DFT results

With HSE06+D3, we obtain for C6H3F3 (space group C2/c) (remark: doubtful) a hole mass (harmonic mean over directions) of 5.047 m_e.
With AK13, we obtain for C14H24Si2 (space group C2/m) (at 1 GPa) (remark: doubtful) a hole mass (harmonic mean over directions) of 4.536 m_e.
With HISS, we obtain for TiRhCuSn intermetallic (space group F-43m) (remark: doubtful: the gap is so narrow that the bands may be inverted) a hole mass (harmonic mean over directions) of 0.534 m_e.
Calculations on YScSe2O6F2 (space group Pm) (+1.6% biaxial strain in the (010) plane) with r2SCAN (remark: doubtful) yield a hole mass (harmonic mean over directions) of 2.278 m_e.
Calculations on pyrochlore Sc2Si2O7 (space group Fd-3m) with rSCAN yield a hole mass (harmonic mean over directions) of 1.403 m_e.
With PBEsol+U, we obtain for yttrium lithium oxide (YLiO2) (space group P6_3/mmc) a hole mass (harmonic mean over directions) of 1.293 m_e.
Calculations on Rb2K2AuBr2Cl (space group P2/m) with HSE06 (remark: doubtful) yield a hole mass (harmonic mean over directions) of 1.884 m_e.
Calculations on beta-V2O5 (space group P2_1/m) (+2% uniaxial strain along [010]) with r2SCAN+D3(BJ) yield a hole mass (harmonic mean over directions) of 2.298 m_e, an energy relative to the unstrained cell of 3.303 meV/atom and a uniaxial stress, positive in tension of 4.816 GPa.
With PBEsol, we obtain for GaAl3P2Sb2 (space group Amm2) (-2% uniaxial strain along [001]) a hole mass (harmonic mean over directions) of 0.212 m_e, an energy relative to the unstrained cell of 2.036 meV/atom and a uniaxial stress, positive in tension of -1.305 GPa.
Calculations on AcCuTeO6 (space group P312) with r2SCAN (remark: doubtful) yield a hole mass (harmonic mean over directions) of 5.100 m_e.
Calculations on Li3NbO4 (space group P2/c) with r2SCAN (remark: doubtful) yield a hole mass (harmonic mean over directions) of 1.875 m_e.
Calculations on CsO2Cl (space group Cmcm) (+1.5% biaxial strain in the (100) plane) with PBEsol yield a hole mass (harmonic mean over directions) of 2.016 m_e, an energy relative to the unstrained cell of 0.305 meV/atom and a mean in-plane stress, positive in tension of 0.245 GPa.